r2SCAN run on a-Ga2O3, Ga atom (bonded to 5 O; to 4 O without the defect; 3.31 Å from the defect) at interstitial H (charge -1; as H on metal; nearest metals Ga at 1.6 Å, Ga at 2.2 Å, Ga at 2.5 Å, Ga at 2.6 Å and Ga at 3.2 Å) (remark: such values missed their lab check; a learned potential made the glass; usually not the lowest form at this charge; includes a lasting rearrangement of the glass) finished: C_Q(⁷¹Ga) = -14.6 MHz, quadrupolar asymmetry parameter η_Q = 0.54